{"compound": "PtPd2Al", "space_group": "Fmmm", "method": "r²SCAN", "formation energy [eV per atom]": -0.68}
{"compound": "Cr2FeGaN", "space_group": "P4/mmm", "system": "-1.2% equibiaxial strain in (001)", "method": "HSE06", "calculated band gap [eV]": 0.00}
{"compound": "HfZrSiO6", "space_group": "P3m1", "system": "on the lattice of HfZrTiO6", "method": "GGA-PBEsol", "hole mass (harmonic mean over directions) [m_e]": 1.240}
{"compound": "Ag3CuS2", "space_group": "I41/a", "system": "+1.6% equibiaxial strain in (001)", "method": "HSE06", "remark": "doubtful", "extinction coefficient at 589 nm": 0.071}